## subsurface interstitial N under the Al/Ni-terminated NiAl(110) surface, the most weakly bound atom of an adsorbed layer of 10.0 N atoms/nm² (7 per cell), with the others left on the surface, most stable site 2.15 to 4.3 Å deep
rev-vdW-DF2 results
remark: this method missed its lab check on pure metals; the layer reconstructs the surface, and other reconstructions may be lower; reference state: metastable, as a structure with a displaced host atom lies over 1 eV lower
energy relative to the adsorbed state N*: 0.97 eV

## ferromagnetic Ni(111) with subsurface interstitial N, weakest-bound of 2 N_ads per cell (4.2 nm⁻²) taken to its lowest-energy site with depth between 2.15 and 4.3 Å, the rest remaining N_ads
r²SCAN+rVV10 on rescaled rev-vdW-DF2 geometries results
remark: the same calculation in rev-vdW-DF2 missed its lab check on pure metals
energy relative to the adsorbed state N*: 0.93 eV